First-principles data

| Formula | Symmetry | Method | net magnetic moment μ [μB/atom] |
|---|---|---|---|
| Ca₇Mg₁₆GeF₄₈ | #1 | r²SCAN0 | 0.0 |
| Cu₂₄As₇PoS₃₁I | #8 | r²SCANh | 0.0 |
| CsNi27Sn9Te18 | P-6m2 | r²SCAN+rVV10 | 0.0 |
| Li5AgO4 | Fddd | DFT-r2SCAN | 0.0 |